1. ZrRhGa (space group P63/mmc): r2SCAN nearest-neighbour Rh–Ga distance 2.58 Å, nearest-neighbour Zr–Zr distance 2.86 Å
2. Ba4CoOs2O12 (space group R-3m, rhombohedral): HSE06 largest magnitude of the magnetisation integrated over one Co-centred atomic sphere 2.67 μ_B, largest magnitude of the magnetisation integrated over one Os-centred atomic sphere 0.39 μ_B
3. LuTc2 (space group P63/mmc): r2SCAN DOS at the Fermi level 1.08 per eV per atom
4. Nb4WMo3 (space group P4/mmm): r2SCAN enthalpy of formation -0.11 eV per atom
5. SrGeP (space group P4/nmm): r2SCAN+rVV10 number of electrons in occupied 4s states per Ge atom 1.6, normalized first moment of the occupied Ge 4s projected density of states about E_F -8.19 eV, number of electrons in occupied 4p states per Ge atom 2.6, number of electrons in occupied 3p states per P atom 4.4, normalized first moment of the occupied P 3p projected density of states about E_F -2.32 eV
6. Y3Mg3Zn8 (space group Immm, orthorhombic): r2SCAN CIE 1976 lightness 82, a* (CIELAB colour) 1, CIELAB yellow-blue coordinate b* 7, C* value in CIELAB color space 7
7. KBiMnCl6 (space group P-31c, trigonal): r2SCAN+U+rVV10 modulus of the Mn atomic spin moment with SO coupling 4.50 μ_B, total spin moment (SOC included) 5.00 μB per formula unit
8. Ag3Cd2PuO6 (space group C2/m): r2SCAN+U average QTAIM charge of Ag 0.53 e, average QTAIM charge of Cd 1.33 e, average QTAIM charge of Pu 2.60 e, average QTAIM charge of O -1.14 e